Li$_2$MnGeO$_4$ [Pmn2$_1$]; r²SCAN+U; largest spin moment within a sphere: 4.07 μB; best other order less best altermagnet: -2.6 meV per magnetic atom
Y$_8$CoAl$_3$ [P6$_3$mc]; r2SCAN; largest spin moment within a sphere: 1.12 μB; best other order less best altermagnet: -6.3 meV per magnetic atom
triplite-type Co$_2$(PO$_4$)F [C2/c]; r²SCAN+U; largest spin moment within a sphere: 2.63 μB; mean spin splitting in the top 1 eV of filled states: 0.025 eV; mean spin splitting in the bottom 1 eV of empty states: 0.009 eV; best other order less best altermagnet: -0.5 meV per magnetic atom
NaFeCl3 [P21/m]; r²SCAN+U+rVV10; largest spin moment within a sphere: 3.57 μB
BiFeOTe$_2$ [P1]; r2SCAN; largest spin moment within a sphere: 3.14 μB
KNaOsBr6 [P-31c]; r²SCAN+rVV10; largest spin moment within a sphere: 1.27 μB
Tl2MnSnSe4 [I-42m]; r²SCAN+rVV10; largest spin moment within a sphere: 4.32 μB
Ba$_3$HfV$_2$O$_9$ [C2]; r²SCAN+U; largest spin moment within a sphere: 0.75 μB